Simulation summary

Compound & System & Method & Remark & C 1s binding energy (referenced to the Fermi level, calibrated to one measured line) [eV] \\
\hline
bare Mo(110) & C atom (in C4H11NSi; bonded to 3 H and C) of reacted SiH3(NEt2) (split into C4H11NSi (on Mo) and 2 × H (on Mo)), coverage 0.89 per nm² & RPBE ΔSCF on r2SCAN+rVV10 geometries & its lab check passed, but had no case like this; other products may be lower; the hole is probably overscreened in this small cell; a charge-transfer final state, so the main line may lie higher & 285.62 \\